DFT results

tetragonal InAlPSb in P-4m2 by GGA-PBEsol => ρ 4.527 g/cm^3, mean NN distance 2.540 angstrom, unit-cell parameter a 4.235 angstrom, cell parameter along the c axis 12.05 angstrom, average nearest-neighbor distance at the 4-coordinate Al site 2.541 angstrom